Simulation summary

cyclo[C(C(CH)(CH2))CCHC(CH3)CHCH](ads) → cyclo[C(C(CH)(CH2))CCHC(CH2)CHCH](ads) + H(ads) on Ru(10-15) | r2SCAN+rVV10//rev-vdW-DF2 (remark: the same calculation in rev-vdW-DF2 missed its lab check) | barrier height from the adsorbed reactant to the transition state 0.59 eV
reaction Rh(EtCp)(cod)* → Rh(cyclo[CH2CH2CHCHCH2CHCHCH])(EtCp)* + H* on Rh(111), cod: 1,5-cyclooctadiene | rev-vdW-DF2 (remark: this method missed its lab check) | barrier height from the adsorbed reactant to the transition state 0.65 eV | transition-state energy relative to the gas-phase reactant -0.91 eV
N–O bond cleavage in adsorbed NO, leaving N* and O*, on RuAl(100) with Al termination | r2SCAN+rVV10//rev-vdW-DF2 (remark: the same calculation in rev-vdW-DF2 missed its lab check) | barrier height from the adsorbed reactant to the transition state 0.05 eV
CH3C(CH2)NC(CH3)NC(CH2)CH3* ⟶ CH3C(CH2)NC(CH3)NC(CH2)CH2* + H* at the Ni-terminated (100) facet of δ-phase Ni2Si (lattice constants b < a < c) | RPBE//rev-vdW-DF2 | barrier height from the adsorbed reactant to the transition state 0.95 eV
*C2H2 → *CHC + *H over Cu(111) | optB88-vdW//rev-vdW-DF2 (remark: the same calculation in rev-vdW-DF2 missed its lab check) | barrier height from the adsorbed reactant to the transition state 1.73 eV | transition-state energy relative to the gas-phase reactant 0.40 eV
the reaction CH2CH* → C2H2* + H* on Si-terminated NbSi2(10-12) | RPBE//rev-vdW-DF2 (remark: the barrier may be far too high, as the path may not begin at the reactant's lowest pose) | barrier height from the adsorbed reactant to the transition state 0.78 eV
the reaction C2H5* → CH3CH* + H* on Si-terminated Mo3Si(110) | r2SCAN+rVV10//rev-vdW-DF2 (remark: the same calculation in rev-vdW-DF2 missed its lab check) | barrier height from the adsorbed reactant to the transition state 0.93 eV
reaction SiH* → H* + Si* on Si-terminated hexagonal MoSi2(10-11) | r2SCAN+rVV10//rev-vdW-DF2 (remark: the same calculation in rev-vdW-DF2 missed its lab check) | barrier height from the adsorbed reactant to the transition state 0.70 eV